First-principles data

Within GGA-PBEsol, tetragonal (P42/nmc) HfO2 with Al on 6.25% of the cation sites and compensating vacancies on 1.56% of the O sites (clamped to the polar phase's (111) plane at 0% biaxial strain, in its own lowest orientation, one quasi-random Hf30Al2O63 cell) (remark: the same calculation in r2SCAN+rVV10 missed its lab check; the tetragonal cell is distorted, and is tetragonal only on average) is found to have a ΔE vs. polar Pca21 film of 21.9 meV per formula unit.
antipolar orthorhombic (Pbca) HfO2 with Ca on 3.12% of the cation sites and compensating vacancies on 1.56% of the O sites (clamped to the polar phase's (111) plane at -1% biaxial strain, in its own lowest orientation, one quasi-random Hf31CaO63 cell) was studied in r²SCAN (remark: not checked against measurements), where its ΔE vs. polar Pca21 film equals -17.8 meV per formula unit.
Within r²SCAN, monoclinic (P21/c) HfO2 (clamped to the polar phase's (111) plane at +1% biaxial strain, in its own lowest orientation) (remark: not checked against measurements) is found to have a ΔE vs. polar Pca21 film of 22.7 meV per formula unit.
ZrO2 in the antipolar Pbca structure, dual-substituted on the cation sublattice with 6.25% Y and 6.25% Ta (film constrained in plane to the (001) net of the polar phase, biaxially strained by -2%, own lowest-energy orientation, alloy modeled by one Zr28Y2Ta2O64 SQS) was studied in GGA-PBEsol (remark: not checked against measurements), where its ΔE vs. polar Pca21 film equals -39.1 meV per formula unit.
Within GGA-PBEsol, antipolar Pbca-Hf0.5Zr0.5O2 with 6.25% of the host cations replaced by titanium (film constrained in plane to the (001) net of the polar phase, biaxially strained by 0%, own lowest-energy orientation, alloy modeled by one Hf15Zr15Ti2O64 SQS) (remark: not checked against measurements) is found to have a ΔE vs. polar Pca21 film of -10.2 meV per formula unit.
Within r²SCAN, monoclinic ZrO2 (P21/c) (in-plane lattice fixed to the polar phase's (001) plane at 0% biaxial strain, most stable orientation of this phase) (remark: not checked against measurements) is found to have a ΔE vs. polar Pca21 film of -43.7 meV per formula unit.
Within LDA, monoclinic ZrO2, space group P21/c, with Ti substituted on 6.25% of the cation sublattice (film constrained in plane to the (001) net of the polar phase, biaxially strained by -3%, own lowest-energy orientation, alloy modeled by one Zr30Ti2O64 SQS) (remark: not checked against measurements) is found to have a ΔE vs. polar Pca21 film of -34.1 meV per formula unit.
the noncentrosymmetric orthorhombic Pca2₁ polymorph of Hf0.5Zr0.5O2 (film constrained in plane to the (001) net of the polar phase, biaxially strained by +3%, own lowest-energy orientation, alloy modeled by one Hf16Zr16O64 SQS) was studied in GGA-PBEsol (remark: not checked against measurements), where its ΔE vs. polar Pca21 film equals -19.4 meV per formula unit.